First-principles data

When orthorhombic GaScSi [Cmcm] is calculated with r2SCAN, the calculated band gap is 0.00 eV.

We ran r2SCAN+U+rVV10 on trigonal AsI6TlV [P312] and found that its absolute local spin moment on V including SOC is 2.66 Bohr magnetons.

We ran r2SCAN+rVV10 shifted to the HSE06 gap on triclinic C18H16O4S2 [P-1] and found that its static refractive index n(0) is 2.03, its ion-clamped dielectric constant is 4.13, its RI at 589 nm is 2.65, its Δn(λ → ∞) is 0.755, its birefringence (λ = 589 nm) is 1.988 and its energy at which direct absorption first reaches 1 per micrometre is 1.79 eV.

When monoclinic C5Ti5W [C2/m] is calculated with r2SCAN, the bandwidth of hyperbolic dispersion is 0.00 eV and the ⟨ε2^inter⟩ (800–2500 nm) is 33.

When monoclinic AlPt2Sc2 [C2/c] is calculated with r2SCAN, the wavelength at the reflectance minimum is 390 nm and the reflectance at the dip is 40 %.

When orthorhombic IP21Rb4 [Cmcm] is calculated with r2SCAN+rVV10, the E_above_hull is 0.0 meV atom⁻¹, the E_coh is 3.41 eV per atom, the mass density is 2.61 g/cm3 and the spin-orbit-corrected formation energy per atom is -0.363 eV per atom.

When alluaudite-like AgH2Ni3O12P3 is calculated with r2SCAN+U shifted to the HSE06 gap, the static refractive index n(0) is 1.75, the ion-clamped dielectric constant is 3.06, the RI at 589 nm is 1.77, the Δn(λ → ∞) is 0.039, the birefringence (λ = 589 nm) is 0.040 and the constringence is 58.

We ran r2SCAN on hexagonal C2GeNiV4 [P-6m2] and found that its C_abs/V of a small sphere in water (400–700 nm) is 14 μm²/μm³ and its C_abs/V of a small sphere in water (700–1350 nm) is 3.8 μm²/μm³.